We ran r2SCAN ΔSCF on a silicon-for-boron substitution (SiB) in c-boron nitride (charge -1, atom: B with 3 N at 1.52 to 1.57 Å, 1 B at 1.80 Å and 1 Si at 2.07 Å, 2.1 Å from the defect) (remark: such values missed their lab check, which had only other elements) and found that its core-level B 1s binding-energy shift (relative to the perfect crystal) is -1.65 eV, its initial-state part of the B 1s shift (relative to the perfect crystal) is -1.12 eV and its final-state (screening) part of the B 1s shift (relative to the perfect crystal) is -0.53 eV.